Computed values

Q: What does LAK with a full core hole on r2SCAN geometries give for an O atom (neighbours Ga at 1.91 Å (which has 5 O), Zn at 1.92 Å (5 O), Ga at 2.07 Å (5 O), Zn at 2.13 Å (5 O); 3.68 Å from the defect) at an O vacancy (charge 0; the missing O was bonded to 3 Ga; nearest metals Ga at 1.6 Å, Ga at 1.7 Å, Ga at 2.1 Å, Zn at 2.8 Å and Ga at 3.0 Å) in amorphous Ga-Zn mixed oxide with a molar Ga-to-Zn ratio of 5:1 (remark: such values missed their lab check; a learned potential made the glass)?
A: The ΔE_onset (O K-edge XAS, relative to the same atom without the defect) is 0.02 eV and the O K-edge XANES centroid shift (same atom, with defect minus without) is 0.34 eV.

Q: What does HSE06 on r2SCAN geometries give for an O atom (bonded to 1 Ga and 3 Zn; 3.05 Å from the defect) at an O vacancy holding one H (charge -1; as H on metal; the missing O was bonded to 1 In and 2 Zn; nearest metals Zn at 1.2 Å, In at 1.8 Å, Zn at 2.0 Å, Zn at 3.2 Å and Zn at 3.3 Å) in amorphous In-Ga-Zn oxide (In:Ga:Zn = 2:1:3) (remark: such values missed their lab check; a learned potential made the glass; it may ionize in a larger cell; metals trap two of the electrons, and in HSE06 such forms are almost never as stable as charge +1; the sign means little, as η is near 1)?
A: The ¹⁷O quadrupole coupling C_Q (eQV_zz/h) is -2.64 MHz.